First-principles data

At the PBEsol level, wurtzite InN (space group P6$_3$mc, hexagonal) (+1.5% (0001) biaxial strain) shows an E$_{strained}$ − E$_{unstrained}$ of 4.937 meV atom⁻¹ and a direction-averaged in-plane stress σ$_{ip}$ (positive for tension) of 3.622 GPa. According to GFN1-xTB (tight binding), SnCSi6 (space group P-42m) (-1.5% biaxial strain in the (001) plane, other dimensions held) has an E$_{strained}$ − E$_{unstrained}$ of 6.541 meV atom⁻¹ and a direction-averaged in-plane stress σ$_{ip}$ (positive for tension) of -3.653 GPa.